{"compound": "Pb4SnSe5(1 1 0) slab", "space_group": "C2/m", "system": "8.1 Å film", "method": "GGA-PBEsol", "VBM depth below vacuum [eV]": 4.66}
{"compound": "CdZnSe2", "space_group": "R3m", "system": "(11-20) surface, 10.3 Å film", "method": "SOGGA", "electron affinity [eV]": 4.21}
{"compound": "MoSSe", "space_group": "Pmmn", "system": "2D sheet, 4 layers", "method": "r2SCAN+D3(BJ)-ATM", "energy of cleavage [J m⁻²]": 0.33}
{"compound": "Ge5Se6", "space_group": "C2/m", "method": "PET-OMat-S (machine-learned potential)", "G_VRH [GPa]": 21.89, "VRH-averaged elastic modulus E [GPa]": 54.88, "Poisson's ratio (Voigt–Reuss–Hill average)": 0.253}
{"compound": "Sc3RhPd2Ga3", "space_group": "P-62m", "system": "neutral rhodium-on-scandium antisite defect, 27-atom cell, from the pure elements", "method": "GGA-PBEsol", "defect formation enthalpy ΔHf [eV]": 1.39}
{"compound": "Cs2NaWF6", "space_group": "Fm-3m", "system": "rubidium substituting for cesium, 1 in 6", "method": "GGA-PBEsol", "remark": "doubtful: the average over energy may be far from the value at the Fermi level itself, and can even change the other way", "density of states N(E) averaged over approximately EF ± 0.4 eV [states/eV per atom]": 0.835}
{"compound": "Sc16S8AsSe15", "space_group": "C2", "method": "r2SCAN meta-GGA", "a-axis length [Å]": 16.62, "cell length b [Å]": 11.57, "c [Å]": 12.37}
{"compound": "Cu2ZnGeTe4", "space_group": "I-4", "system": "Sn substituting for Zn, 1 in 4", "method": "optB88-vdW", "remark": "doubtful: it includes the strain energy of another functional's geometry", "energy of substitution [eV]": 0.92}
{"compound": "Ta4Mo3", "space_group": "R3m", "system": "niobium substituting for molybdenum (next to 1 Mo and 7 Ta), 1 in 12", "method": "v2-sregTM", "density of states N(E) averaged over approximately EF ± 0.4 eV [states/eV per atom]": 0.889}
{"compound": "Ti3Cu4Si2(10-10) slab", "space_group": "P-62m", "system": "15.7 Å film", "method": "r2SCAN meta-GGA", "density of states N(E) averaged over approximately EF ± 0.2 eV [states/eV per atom]": 0.536}
{"compound": "BaAuZn2Ge", "space_group": "I4mm", "system": "neutral zinc-on-germanium antisite defect, 25-atom cell, from the pure elements", "method": "PET-OMat-S (machine-learned potential)", "defect formation enthalpy ΔHf [eV]": 0.54}
{"compound": "Y2Pd6B", "space_group": "R-3m", "system": "(0001) surface, 9.3 Å film", "method": "GGA-PBEsol", "density of states N(E) averaged over approximately EF ± 0.2 eV [states/eV per atom]": 0.394}
{"compound": "ramsdellite TiO2", "space_group": "Pnma", "system": "(100) surface, 14.1 Å film", "method": "r2SCAN meta-GGA", "electron affinity [eV]": 5.20, "expt.": "TiO2 (rutile, P42/mnm): electron affinity 4 eV"}
{"compound": "Ta3Nb3Co7", "space_group": "R3m", "system": "W substituting for Ta (16-fold site), 1 in 12", "method": "r2SCAN-L", "density of states N(E) averaged over approximately EF ± 0.4 eV [states/eV per atom]": 1.218}
{"compound": "Cr2AgS4", "space_group": "C2/m", "system": "(001) surface, 10.5 Å film", "method": "DFT-LDA", "vacuum work function [eV]": 5.37}
{"compound": "K2Pd3Se4", "space_group": "Fmmm", "method": "r2SCAN meta-GGA", "remark": "doubtful", "direction-averaged hole mass mh (harmonic mean) [m₀]": 0.919}